## underdense amorphous InGaZnO4 of density 5.24 g/cm³, O atom (bonded to 1 In, 1 Ga and 1 Zn; 2.70 Å from the defect) at an O vacancy holding two H (charge +2; as one H on metal and a hydroxyl; the missing O was bonded to 2 Ga and 2 Zn; nearest metals Ga at 1.8 Å, Ga at 1.9 Å, Zn at 2.6 Å, Zn at 3.4 Å and Zn at 3.6 Å)
HSE06 on r²SCAN geometries results
remark: such values missed their lab check; a learned potential made the glass; includes a lasting rearrangement of the glass
C_Q(¹⁷O): 5.38 MHz

## 4H-SiC in P63mc, #186, carbon divacancy, 4H polytype, charge 0, on the C site with 4 Si at 1.89 Å, atom: C with 4 Si at 1.87 to 1.93 Å, 3.0 Å from the defect
r²SCAN results
remark: the vacancy's electrons may be shared out unevenly
ground-state Bader charge of C: -2.69 e
change in C Bader charge relative to the perfect crystal: 0.04 e